Computed values

With scalar-relativistic ωB97M-V, we obtain for the isolated neutral N–As diatomic system (lowest electronic state found, relative to the separate atoms) (remark: not checked against measurements) an energy relative to the separated atoms at R = 1.5 Å of -4.448 eV.
Calculations on interstitial Cl (Cl_i) diffusion in wolfram (space group #229) with PBEsol on rescaled r2SCAN geometries (remark: not checked against measurements) yield a migration energy for three-dimensional diffusion excluding zero-point energy of 0.17 eV and a 3D diffusion barrier with r2SCAN zero-point correction of 0.15 eV.
With ωB97M(2)//PBE0-D3(BJ), we obtain for the gas-phase reaction Ti(NMe2)3(O2CH) → TiH(NMe2)3 + CO2 (remark: not checked against measurements) a HTS − H_reactants at 298 K, single step of 177.0 kJ/mol.
With DFT (r2SCAN), we obtain for an O atom (bonded to 4 In at 2.15 to 2.27 Å) in amorphous In-Zn oxide (In:Zn = 1:1) (defect-free, quenched sample 1) (remark: such values missed their lab check; a learned potential made the glass) a C_Q (e²qQ/h) of ¹⁷O of -1.47 MHz and a quadrupolar asymmetry parameter ηQ of 0.29.
With DFT (r2SCAN), we obtain for CoSi2 (fluorite, C1), Σ11 (113)[1-10] symmetric tilt GB, Mo on Si site (substituting on the most open Si site, one solute atom per 0.94 nm²) (remark: not checked against measurements; the solute relaxes over 1 Å off that site) an E_seg relative to a substitutional site in bulk CoSi2 (negative if bound) of 0.64 eV.
With BEEF-vdW on rescaled rev-vdW-DF2 geometries, we obtain for Ru(10-10) with one Ru atom 4.6 Å below the surface replaced by Mo (remark: the same calculation in rev-vdW-DF2 missed its lab check on pure metals) a substitution energy E_sub (Mo on the Ru site, elemental solid reference states) of -0.26 eV.
With hybrid DFT (HSE06), we obtain for a vacancy of O in beta-Ga2O3 (space group C2/m) (on the O site with 3 Ga neighbours at a mean 1.91 Å, net spin 0 μB at charge +2 and 1 μB at charge +1, in a metastable form at charge +2) (remark: one charge is never the lowest (negative U)) a (2+/1+) defect level above the top of the valence band of 3.15 eV and a (2+/1+) defect level below the bottom of the conduction band of 1.06 eV.
With LDA on r2SCAN geometries, we obtain for 1/2[1-11](110) slip in cobalt monoaluminide (space group #221) (remark: not checked against measurements) an unstable stacking fault energy γ_usf with in-plane relaxation also allowed of 1321 mJ/m².
Calculations on the reaction SiH4(g) → SiH3* + H* (dissociative adsorption; SiH3 goes to the Ge atom and H to the Si atom) at two neighbouring rebonded atoms at a step's foot (bare Si and bare Ge) on otherwise hydrogen-covered silicon (001)-(2×1) surface with SB steps in the rebonded configuration (4.73 nm² cell) with r2SCAN+rVV10 (remark: this method missed its lab check on barriers) yield an activation barrier relative to the adsorbed state of 0.10 eV, a saddle-point energy relative to the separated reactants of -0.22 eV and a reverse reaction barrier of 2.07 eV.
Calculations on the band of the Sb-H stretch of SbH2 bonded to Si (the higher in wavenumber of 2 such; one mode per cell) at the reacting site after the step SbH3(g) → SbH2* + H* (at the two atoms of one dimer (bare Si and bare Si)) on clean Si(001)-2×1 (2.4 nm² cell) with r2SCAN+rVV10 (remark: the product may have lower forms) yield a wave number (harmonic) of 1914 cm-1, a Morse-corrected vibrational frequency of 1841 cm-1 and a harmonic wavenumber after deuteration (H → D) of 1359 cm-1.
With PBE0-D3(BJ), we obtain for gaseous ZnCl(NC4H8) (NC4H8: pyrrolidino) a dipole moment μ of 2.35 D, an E(HOMO) of -6.15 eV, a calculated ΔE_HOMO-LUMO of 5.27 eV, a vibrational zero-point energy of 315.1 kJ/mol, a S° at T = 298 K of 382 J/(mol K) and a harmonic IR peak position of the most intense band of 2946 cm-1.
Calculations on an O atom (bonded to 3 In; 3.19 Å from the defect) at an O vacancy holding two H (charge 0; as two H on metals; the missing O was bonded to 4 In; nearest metals In at 2.1 Å, In at 2.4 Å, In at 2.7 Å, In at 2.8 Å and In at 3.5 Å) in In2O3 with an amorphous structure with DFT (r2SCAN) (remark: such values missed their lab check; a learned potential made the glass; includes a lasting rearrangement of the glass) yield a C_Q (e²qQ/h) of ¹⁷O of 4.82 MHz and a quadrupolar asymmetry parameter ηQ of 0.04.
Calculations on the gas-phase dissociative ionization e⁻ + Au(PMe3) → Au⁺ + PMe3 + 2 e⁻ with ωB97M-V//ωB97X-D3(BJ) (remark: not checked against measurements; unsure, as CCSD(T) disagrees) yield a 0 K thermochemical limit for the reaction of 10.13 eV.
With r2SCAN + Landauer transport, we obtain for Co substituting for Al at the (112)[1-10] symmetric tilt grain boundary in θ-CuAl2 (1.21 solute atoms per nm²) (remark: this method missed its lab check on pure metals' clean boundaries; may include another fault beside the boundary; a lower structure may exist; a lower, rearranged form isn't counted; may not be converged) a ΔγGB (specific resistance change from the clean GB) of 0.11 fΩ m², an area-specific resistance of 0.698 fΩ m², a 1 − T̄ (T̄ = mean electron transmission probability) of 41.0 % and a G/A (Landauer) of 0.5870 ×10¹⁵ S/m².
With PBE0-D3(BJ), we obtain for the gas-phase reaction P(iBu)3 → PH(iBu)2 + Me2C=CH2 (remark: not checked against measurements) a HTS − H_reactants at 298 K, single step of 290.3 kJ/mol and a one-step entropy change on activation at 298 K and 1 bar of 4 J/(mol K).
With r2SCAN+rVV10//rev-vdW-DF2, we obtain for the SiH2I2_ads → SiHI2_ads + H_ads step on the Ru/Si-terminated surface of CsCl-type RuSi(110) (remark: not checked against measurements) an energy change of the surface reaction, each species adsorbed on its own of -0.43 eV.
Calculations on the first transition state in the aqueous cleavage of the Si-N bond of Si(OH)F2-NHSiH3 (a cluster model of silicon nitride) by HF2⁻ (3 further explicit waters, etchant at 1 mol/L, associative path; at this point: Si-F forms) with ωB97M-V/SMD//B3LYP-D4 yield a Wiberg bond index of the Si–N bond to the leaving group of 0.80, a q_IAO(central Si) of 1.96 e, a leaving-nitrogen IAO charge of -1.21 e and a Wiberg bond index (WBI) for the incipient Si–F bond of 0.16.
Calculations on the removal of one surface atom as TiCl4(g) on initially bare rutile TiO2(110), after replacing 3.5 O per nm² by 2 Cl each (1.15 nm² cell) with rev-vdW-DF2//r2SCAN+rVV10 (remark: not checked against measurements; an upper bound; sensitive to the slab's thickness) yield a removal energy at the easiest site found, with any ligands taken from the surface of 2.66 eV.
With r2SCAN-D4//ωB97X-D3(BJ), we obtain for the gas-phase dissociative ionization e⁻ + BH3(NHMe2) → BH2(NHMe2) + H⁺ + 2 e⁻ (remark: not checked against measurements) a 0 K thermochemical limit for the reaction of 17.70 eV.
With HSE06 on r2SCAN geometries, we obtain for an In atom (bonded to 5 O; 3.12 Å from the defect) at interstitial H (charge +1; as a hydroxyl; nearest metals In at 2.6 Å, In at 2.6 Å, Ga at 2.8 Å, Zn at 3.1 Å and In at 3.1 Å) in low-density amorphous InGaZnO4 (5.53 g/cm³) (remark: such values missed their lab check, which had only other elements; a learned potential made the glass; includes a lasting rearrangement of the glass) a ¹¹⁵In nuclear quadrupole coupling constant (C_Q) of -172 MHz.
With rev-vdW-DF2, we obtain for cobalt cluster (n = 4) on a bare MgO(100) substrate (unreacted with the surface) (remark: the same calculation in r2SCAN+rVV10 missed its lab check; the flat form isn't level) an energy of the heaped or upright form less the flat-lying form of -0.57 eV.
With r2SCAN+rVV10, we obtain for NH2 on clean α-MoO3(010) (coverage 0.77 per nm², intact) an adsorbate net charge from Bader analysis of 0.37 e, a ΔE_vac on adsorption of -0.67 eV and an absolute Hirshfeld spin moment of the adsorbate of 0.00 μ_B.
With LAK on r2SCAN geometries, we obtain for an In atom (with a share of the trapped electrons; neighbours O at 2.08, 2.15, 2.25 and 2.36 Å; nearest metal In at 2.91 Å; 1.89 Å from the defect) at an O vacancy (charge 0; the missing O was bonded to 2 In, 1 Ga and 1 Zn; nearest metals In at 1.8 Å, In at 1.9 Å, Ga at 2.2 Å, Zn at 2.5 Å and Ga at 3.6 Å) in non-crystalline In–Ga–Zn oxide with [In]:[Ga]:[Zn] = 1:3:2 (remark: such values missed their lab check, which had only other elements; a learned potential made the glass) a ¹¹⁵In nuclear quadrupole coupling constant (C_Q) of -245 MHz and a quadrupolar asymmetry parameter ηQ of 0.59.
Calculations on an In atom (bonded to 6 O; 2.54 Å from the defect) at interstitial H (charge +1; as a hydroxyl; nearest metals Ga at 2.4 Å, In at 2.5 Å, Zn at 2.6 Å, In at 2.6 Å and Zn at 3.0 Å) in non-crystalline In–Ga–Zn oxide with [In]:[Ga]:[Zn] = 2:1:1 with HSE06 on r2SCAN geometries (remark: such values missed their lab check, which had only other elements; a learned potential made the glass; the sign means little, as η is near 1) yield a ¹¹⁵In nuclear quadrupole coupling constant (C_Q) of 220 MHz.